Calculated properties

Within HISS + one-dimensional multiphonon theory with HSE06 coupling, the complex formed by the O vacancy and the O vacancy in monoclinic hafnium oxide (on the O site with 4 Hf neighbours at a mean 2.20 Å and the O site with 3 Hf neighbours at a mean 2.08 Å, net spin 0 μB at charge +2 and 1 μB at charge +1, in a metastable form at charge +2) (remark: the pair isn't bound at some charges; other routes probably dominate; depends on where the coupling is taken; such values missed their lab check badly, and real capture can be far faster) is found to have a σ_n(T = 300 K) for direct multiphonon capture of an electron at a defect of charge +2 of 8.5e-20 cm².

Within r2SCAN + one-dimensional multiphonon theory with HSE06 coupling, the complex formed by substitutional Zn on the Ga site and the Ga vacancy in zinc-blende gallium arsenide (net spin 2 μB at charge 0 and 1 μB at charge -1) (remark: the same atoms are lower as another defect; it has rearranged away from the named sites; the spin is unsure; one vibration describes it poorly; from an extrapolated curve; near or past the s-wave limit, so it only shows fast capture; such values missed their lab check badly, and real capture can be far faster) is found to have a hole capture cross-section σ_p at 300 K via direct multiphonon emission, defect charge q = -1 before capture of 3.8e-14 cm².

Within r2SCAN + one-dimensional multiphonon theory with HSE06 coupling, the C vacancy in 3C-silicon carbide (net spin 1 μB at charge +1 and 0 μB at charge 0) (remark: from an extrapolated curve; such values missed their lab check badly, and real capture can be far faster) is found to have a hole capture cross-section σ_p at 300 K via direct multiphonon emission, defect charge q = 0 before capture of 1.2e-17 cm².

The complex formed by an O interstitial and an O interstitial in IGZO in P2/m (with its cations ordered, net spin 1 μB at charge +1 and 0 μB at charge 0) was studied in r2SCAN + one-dimensional multiphonon theory with HSE06 coupling (remark: one charge is never the lowest (negative U); the pair isn't bound at some charges; one vibration describes it poorly; one charge would lose its carrier to a band; other routes probably dominate; such values missed their lab check badly, and real capture can be far faster), where its σ_n(T = 300 K) for direct multiphonon capture of an electron at a defect of charge +1 equals 9.9e-18 cm².

Within DD-r2SCAN + one-dimensional multiphonon theory with HSE06 coupling, substitutional Ni on the La site in hexagonal lanthanum oxide in P-3m1 (net spin 6 μB at charge +3 and 5 μB at charge +2) (remark: the same atoms are lower as another defect; the spin is unsure; the host also self-traps holes; such values missed their lab check badly, and real capture can be far faster) is found to have a hole capture cross-section σ_p at 300 K via direct multiphonon emission, defect charge q = +2 before capture of 2.6e-18 cm².

Substitutional Ti on the Ge site in α-quartz germanium dioxide (net spin 1 μB at charge +1 and 0 μB at charge 0) was studied in HSE06 + one-dimensional multiphonon theory (remark: the same atoms are lower as another defect; from an extrapolated curve; such values missed their lab check badly, and real capture can be far faster), where its hole capture cross-section σ_p at 300 K via direct multiphonon emission, defect charge q = 0 before capture equals 1.3e-17 cm², its hole capture cross-section σ_p at 150 K via direct multiphonon emission, defect charge q = 0 before capture equals 1.4e-18 cm², its hole capture cross-section σ_p at 450 K via direct multiphonon emission, defect charge q = 0 before capture equals 4.2e-17 cm², its C_p (300 K, direct multiphonon capture, defect charge q = 0 before capture) equals 4.7e-11 cm³/s and its activation energy of the hole capture cross section near 300 K for charge state 0 equals 0.08 eV.

Within r2SCAN + one-dimensional multiphonon theory with HSE06 coupling, the complex formed by substitutional C on the Si site and substitutional Ti on the Si site in β-silicon nitride (net spin 0 μB at charge -2 and 1 μB at charge -3, in a metastable form at charge -2) (remark: it has rearranged away from the named sites; the repulsion is overstated; such values missed their lab check badly, and real capture can be far faster) is found to have a σ_n(T = 300 K) for direct multiphonon capture of an electron at a defect of charge -2 of 1.9e-21 cm².

Within HSE06 + one-dimensional multiphonon theory, the complex formed by substitutional Ag on the Zn site and the Zn vacancy in wurtzite zinc oxide (net spin 2 μB at charge +1 and 1 μB at charge 0) (remark: the spin is unsure; the carrier changes its orbital on the way; such values missed their lab check badly, and real capture can be far faster) is found to have a hole capture cross-section σ_p at 300 K via direct multiphonon emission, defect charge q = 0 before capture of 1.9e-15 cm², a hole capture cross-section σ_p at 150 K via direct multiphonon emission, defect charge q = 0 before capture of 7.8e-16 cm², a hole capture cross-section σ_p at 450 K via direct multiphonon emission, defect charge q = 0 before capture of 2.8e-15 cm², a C_p (300 K, direct multiphonon capture, defect charge q = 0 before capture) of 1.7e-08 cm³/s and an activation energy of the hole capture cross section near 300 K for charge state 0 of 0.03 eV.